{"compound": "Au5Sn", "space_group": "R32", "system": "Ga at the Au position (GaAu) (next to 10 Au and 2 Sn), 20% Ga", "method": "PBEsol", "lattice constant c [Å]": 16.37, "mean distance from the doped site to its 12 nearest neighbours [Å]": 3.036, "change in volume per atom [%]": 2.673}
{"compound": "PdCr2Te4", "space_group": "I41/amd", "system": "Pb at the Cr position (PbCr), 1 in 8", "method": "PBEsol", "lattice constant c [Å]": 11.08, "mean distance from the doped site to its 6 nearest neighbours [Å]": 3.038, "change in volume per atom [%]": 2.659}
{"compound": "Bi2Te3-type In2Te3", "space_group": "R-3m", "system": "Ca at the In position (CaIn), 1 in 14", "method": "r2SCAN+rVV10", "remark": "doubtful: the cells may differ in a second way, such as a distortion that only some of them made, so their differences needn't come from the stated change", "lattice constant c [Å]": 30.12, "change in volume per atom [%]": 3.823}
{"compound": "Ga6AlP4As3", "space_group": "Imm2", "system": "Sn at the Ga position (SnGa) (site 6 of 6), 1 in 12", "method": "r2SCAN", "remark": "doubtful", "lattice constant c [Å]": 39.06}
{"compound": "trigonal Se", "space_group": "P3121", "system": "substitutional Mg atom (MgSe), 5.56% Mg", "method": "r2SCAN+rVV10", "lattice constant c [Å]": 5.025, "mean distance from the doped site to its 2 nearest neighbours [Å]": 2.598, "change in volume per atom [%]": -3.126}
{"compound": "VMoO5", "space_group": "P4/n", "system": "In at the vanadium position (In_V), 1 in 4", "method": "r2SCAN+rVV10", "remark": "doubtful", "lattice constant c [Å]": 3.901, "change in volume per atom [%]": -0.086}
{"compound": "NaCa2NTe", "space_group": "C2/m", "method": "HSE06", "lattice constant c [Å]": 4.775, "density [g/cm³]": 3.650, "mean distance to the nearest neighbour [Å]": 2.600, "mean distance from Na to its 2 nearest neighbours [Å]": 2.387}
{"compound": "4Hb-TaSe2", "space_group": "P63/mmc", "system": "V substituting for Ta (site 2 of 2), 25% V", "method": "r2SCAN+D3(BJ)", "remark": "doubtful", "lattice constant c [Å]": 25.11}
{"compound": "LaOsGe3", "space_group": "I4mm", "system": "Sn at the Ge position (SnGe) (6-fold site), 16.7% Sn", "method": "r2SCAN", "lattice constant c [Å]": 10.38, "mean distance from the doped site to its 2 nearest neighbours [Å]": 2.617, "change in volume per atom [%]": 4.481}
{"compound": "TiP2O6F2", "space_group": "P-3", "system": "Sb at the P position (SbP), 1 in 6", "method": "r2SCAN+D3(BJ)", "remark": "doubtful", "lattice constant c [Å]": 6.500}
{"compound": "3R graphite (C)", "method": "r2SCAN+rVV10", "remark": "doubtful: the k-mesh, or the interpolation on it, may be too coarse", "lattice constant c [Å]": 9.974, "measured": "a = 2.456, c = 10.044 Å (graphite, rhombohedral, hexagonal axes)"}
{"compound": "Li4UO5", "space_group": "I4/m", "system": "Se substituting for O (next to 5 Li and 1 U), 1 in 20", "method": "PBEsol", "lattice constant c [Å]": 4.371, "mean distance from the doped site to its 6 nearest neighbours [Å]": 2.475, "change in volume per atom [%]": 8.797}
{"compound": "orthorhombic CaCl2", "space_group": "Pnnm", "system": "Bi at the Ca position (BiCa), 1 in 8", "method": "PBEsol", "lattice constant c [Å]": 4.249, "mean distance from the doped site to its 6 nearest neighbours [Å]": 2.909}